When Mg3CdSe2Te2 (Pmmm) is calculated with PET-OMat-S (machine-learned potential) (remark: without LO-TO splitting), the highest-frequency Γ mode without LO–TO splitting is 262 cm^-1.
Experiment gives TiO2 (I41/amd) a density of 3.899 g/cm³ (anatase, calculated from X-ray cell) and a = 3.784, c = 9.507 Å (anatase). When anatase TiO2 (I4_1/amd) is calculated with DFT (LDA), the density ρ is 4.013 g/cm^3, the average nearest-neighbor distance ⟨dNN⟩ is 1.911 angstrom, the unit-cell parameter a is 3.739 angstrom, the unit-cell edge length c is 9.455 angstrom and the shortest Ti–X distance (X any atom) is 1.911 angstrom.
When NbMo (Cmm2) (biaxial ε∥ = -0.5%, (001) plane) is calculated with PET-OMAD-S (machine-learned potential), the strain energy is 0.668 meV atom⁻¹ and the mean in-plane normal stress in the tension-positive convention is -1.288 GPa.
We ran SevenNet-l3i5 (machine-learned potential) on SnSi4C5 (R3m) (+0.5% biaxial strain in the (0001) plane) and found that its strain energy is 0.863 meV atom⁻¹ and its mean in-plane normal stress in the tension-positive convention is 2.396 GPa.
When CoNi2Pd (P3m1) is calculated with DFT (r2SCAN), the net spin moment is 0.95 μB per atom.
We ran DFT-PBEsol on SnSi4 (Cm) (biaxial ε∥ = +1.2%, (001) plane) and found that its mean atomic volume is 23.1 A^3/atom.
When HfZrTiN3 (P3m1) is calculated with RPBE, the electronic DOS in a window of about ±0.2 eV centered on the Fermi energy is 0.365 states/eV per atom.
We ran DFT-PBEsol on Co3Pd3In2Bi2 (Pmm2) (fixed Co3Ag3In2Bi2 cell) and found that its net spin moment is 0.28 μB per atom.
We ran DFT-PBEsol on CaLi2 (I4/mmm) (remark: doubtful) and found that its average nearest-neighbor distance ⟨dNN⟩ is 3.151 angstrom, its unit-cell edge length c is 11.36 angstrom and its ⟨dNN⟩ (Li site, 13-fold coordination) is 3.423 angstrom.
We ran DFT-PBEsol on Pt2NCl (P-4m2) (biaxial ε∥ = +0.8%, (001) plane) and found that its strain energy is 0.810 meV atom⁻¹ and its mean in-plane normal stress in the tension-positive convention is 1.171 GPa.
We ran LDA (VWN) on TaZn2 (Fd-3m) (-0.5% uniaxial strain along [111]) and found that its calculated bandgap is 0.00 eV.
Experiment gives SrS (Fm-3m) a zone-centre TO phonon of 185 cm⁻¹. We ran DFT (r2SCAN) on rock-salt SrS (Fm-3m) (remark: without LO-TO splitting) and found that its highest-frequency Γ mode without LO–TO splitting is 185 cm^-1.